| Crystal | Space group | System | Theory | Remark | Result |
|---|---|---|---|---|---|
| Ni2SiTeY2 | R3m, No. 160 | -3% biaxial strain in (0001), no Poisson relaxation | PET-MAD-S 1.6 (machine-learned potential) | - | energy relative to the unstrained cell 24.91 meV/atom; mean in-plane stress, positive in tension -7.191 GPa |
| SrCaFe2O6 | P4/mmm | +3% biaxial strain in the (100) plane, other dimensions held | PBE | doubtful | energy relative to the unstrained cell 18.21 meV/atom |
| MgTe3Zn2 | Cm, No. 8 | +2% [100] uniaxial strain | PBEsol | - | energy relative to the unstrained cell 1.826 meV/atom; uniaxial stress, positive in tension 0.991 GPa |
| WMoO6 | Cmm2 | -1.5% uniaxial strain along [001] | PBEsol | - | energy relative to the unstrained cell 1.067 meV/atom; uniaxial stress, positive in tension -1.274 GPa |
| InN3Sc2 | C2/m, No. 12 | +1.5% [001] uniaxial strain | PBEsol | - | energy relative to the unstrained cell 2.459 meV/atom; uniaxial stress, positive in tension 4.636 GPa |
| AlBGaP3 | C2221, No. 20 | shear strain of +4.5% between the [010] and [001] directions | PET-OMat-S (machine-learned potential) | - | energy relative to the unstrained cell 8.769 meV/atom; shear stress 3.606 GPa |
| Cd4SeTe5Zn2 | Pmm2, No. 25 | +2.4% biaxial strain in (010), no Poisson relaxation | SevenNet-0+D3(BJ) (machine-learned potential) | - | energy relative to the unstrained cell 10.19 meV/atom; mean in-plane stress, positive in tension 2.025 GPa |
| BiSbS3 | - | sheet, +2.4% biaxial strain in its plane | PET-MAD-S 1.6 (machine-learned potential) | - | energy relative to the unstrained cell 4.692 meV/atom; mean in-plane stress, positive in tension 1.040 N/m |
| ordered Ge0.5Si0.5O2 | Cmmm, No. 65 | -1% (001) biaxial strain | rigid-ion Morse (force field) | - | energy relative to the unstrained cell 2.715 meV/atom; mean in-plane stress, positive in tension -5.035 GPa |
| Ga8Se5S3 | P3m1 | -0.5% biaxial strain in the (0001) plane | r2SCAN+D3(BJ) | - | energy relative to the unstrained cell 0.489 meV/atom; mean in-plane stress, positive in tension -0.679 GPa |
| NaLiCu2O4 | P-1 | +1% biaxial strain in the (010) plane | MACE-MPA-0 (machine-learned potential) | - | energy relative to the unstrained cell 0.797 meV/atom; mean in-plane stress, positive in tension 1.121 GPa |
| WRuIr2O8 | Pmmm | -4.5% biaxial strain in the (001) plane | PBE | doubtful | energy relative to the unstrained cell 104.5 meV/atom |
| NaSSeTi | Pmm2, No. 25 | +1% (001) biaxial strain | PET-OMat-S (machine-learned potential) | - | energy relative to the unstrained cell 0.631 meV/atom; mean in-plane stress, positive in tension 0.375 GPa |
| Cu2InLaO4 | C2/m, No. 12 | +2% (001) biaxial strain | PBE | - | energy relative to the unstrained cell 5.831 meV/atom; mean in-plane stress, positive in tension 2.843 GPa |
| Mg7V | I4/mmm | -1.2% biaxial strain in the (110) plane | PET-OMat-S (machine-learned potential) | doubtful | energy relative to the unstrained cell 0.574 meV/atom; mean in-plane stress, positive in tension -0.454 GPa |
| cubic perovskite lanthanum titanium trioxide | - | +2.4% (001) biaxial strain | PBEsol | doubtful | energy relative to the unstrained cell 14.08 meV/atom |